Computed values

[DD-PBE0 on HSE06 geometries] rock-salt MgO, Sc-on-Mg substitution neighboring a Sc-on-Mg substitution, charge 0, spin 1, about D2h symmetry, nucleus: Sc with 6 O at 2.17 to 2.25 Å, part of the defect and with the most spin, mean of 2 alike (remark: transition-metal guests' couplings missed their lab check; the orbital term is left out, and may be large): a_iso(⁴⁵Sc) = -7.80 MHz, anisotropic hyperfine constant b of ⁴⁵Sc (A∥ = a + 2b) = 11.8 MHz
[HSE] monoclinic HfO2 (P21/c), Sc on Hf's site next to interstitial Li, charge +1, spin 1/2, about C1 symmetry, nucleus: Sc with 7 O at 2.04 to 2.27 Å and 1 Li at 2.43 Å, part of the defect, 2.19 Å from the atom with the most spin (remark: transition-metal guests' couplings missed their lab check): a_iso(⁴⁵Sc) = -9.76 MHz, anisotropic hyperfine constant b of ⁴⁵Sc (A∥ = a + 2b) = 0.53 MHz
[DD-PBE0 on HSE06 geometries] wurtzite GaN (P63mc), Sc on Ga's site next to a vacancy of Ga, charge -2, spin 1/2, about C1 symmetry, nucleus: Sc with 4 N at 1.94 to 2.17 Å, part of the defect, 4.59 Å from the atom with the most spin (remark: transition-metal guests' couplings missed their lab check): a_iso(⁴⁵Sc) = -0.37 MHz, anisotropic hyperfine constant b of ⁴⁵Sc (A∥ = a + 2b) = -0.32 MHz